First-principles data

Compound  Symmetry  Theory  Remark  Enthalpy of formation [eV atom⁻¹]
V4MoC4  #87  DFT (LDA)  doubtful: it includes the strain energy of another functional's geometry  -0.50
InGaPSb  #160  DFT-PBEsol  -  -0.11
Ba2SF2  P-3m1  DFT-PBEsol  -  -3.20
Tl2ZnSiTe4  I-42m  DFT-HSE06  -  -0.36
RbNaTeBr6  P312  DFT (LDA)  doubtful: it relaxed to a cell whose proportions differ from the given one's by over 8%  -1.24
Na4Au2PSb  #38  DFT (LDA)  doubtful: it includes the strain energy of another functional's geometry  -0.44
Cs2InCl5  #107  DFT-r2SCAN  -  -1.89
Mg2GaSbN4  #31  DFT-PBEsol  doubtful: two programs disagree under PBEsol  -0.48